Simulation summary

At the r2SCAN level, gallium-site scandium (ScGa) in cubic gallium phosphide (charge 0, atom: Ga with 4 P at 2.36 Å, 5.4 Å from the defect) shows a ground-state partial charge on gallium from Bader analysis of 0.80 e and a Δq_Bader(Ga) relative to the pristine bulk of 0.00 e. According to r2SCAN, the fluorine-calcium pair (FN–CaGa) in alpha-gallium nitride (charge state -1) has a Ga Bader charge (one atom, 2.2 Å from the defect center) of 1.39 e, a q_Bader(Ga) for one atom 2.5 Å from the defect center (lower of 2 distinct values at this distance) of 0.82 e, a net Bader charge of one gallium atom located 2.5 Å from the center of the defect, for the higher-valued of 2 kinds of site there of 1.66 e, a N Bader charge (one atom, 2.6 Å from the defect center) of -1.65 e, a N Bader charge (one atom, 2.9 Å from the defect center) of -1.62 e and a q_Bader(N) for one atom 3.0 Å from the defect center (lower of 2 distinct values at this distance) of -1.67 e.